First-principles data

Formula	Space group	Functional	Result
Co2 Pd1 Ta2	P4/mbm	r2SCAN	sizes of spin moments (with spin-orbit coupling, Co) 0.56 μB
K2PbNp3S8	R3m	r2SCAN+rVV10	sizes of spin moments (with spin-orbit coupling, Np) 2.74 μB
Ag1 Te4 V1	C2/m	r2SCAN+rVV10	sizes of spin moments (with spin-orbit coupling, V) 1.96 μB
Mn2Pt8P	P4/mmm	r2SCAN	sizes of spin moments (with spin-orbit coupling, Mn) 4.11 μB; net spin moment (with spin-orbit coupling) 9.35 μB per formula unit
SrBiMn2O6	Cm	r2SCAN+U	sizes of spin moments (with spin-orbit coupling, Mn) 3.12 μB; net spin moment (with spin-orbit coupling) 6.99 μB per formula unit
Cl6 Fr2 Np1	P-3m1	r2SCAN+rVV10	sizes of spin moments (with spin-orbit coupling, Np) 2.71 μB
I8 Na1 Tl2 U1	P2/m	r2SCAN+U	sizes of spin moments (with spin-orbit coupling, U) 1.49 μB
SrRuTaO6	P312	r2SCAN	sizes of spin moments (with spin-orbit coupling, Ru) 1.61 μB
In1 Ir1 O4	I41md	r2SCAN	sizes of spin moments (with spin-orbit coupling, Ir) 0.53 μB
FeNiPtCu	I-4m2	r2SCAN	sizes of spin moments (with spin-orbit coupling, Fe) 3.28 μB; sizes of spin moments (with spin-orbit coupling, Ni) 0.69 μB; sizes of spin moments (with spin-orbit coupling, Pt) 0.32 μB; net spin moment (with spin-orbit coupling) 4.14 μB per formula unit
Mn2 Pt4 Rh3	C2/m	r2SCAN	sizes of spin moments (with spin-orbit coupling, Mn) 3.91 μB
Ba1 Ga2 I8 U1	P2/m	r2SCAN+U	sizes of spin moments (with spin-orbit coupling, U) 2.00 μB